orthorhombic Ba$_{2}$Sc$_{2}$S$_{5}$ (No. 46) by BLYP (remark: doubtful: it includes the strain energy of another functional's geometry) -> E$_{f}$ -2.26 eV atom⁻¹